Compound	Space group	System	Theory	Remark	Formation energy [eV]
PtTe	R-3m	neutral tellurium vacancy (V$_{Te}$), 28-atom cell, Pt-rich	rev-vdW-DF2	-	1.77
6H-GeC	-	neutral carbon-on-germanium antisite defect (C$_{Ge}$) (site 1 of 3), 36-atom cell, C-rich	DFT-PBEsol	doubtful: it includes the strain energy of another functional's geometry	3.35
AlN	-	neutral nitrogen vacancy (V$_{N}$) in a sheet, 32-atom cell, Al-rich	SevenNet-0 (machine-learned potential)	-	2.78
NbW4	I4/mmm	neutral Nb vacancy, 25-atom cell, Nb-rich	PET-OMAD-S (machine-learned potential)	-	4.28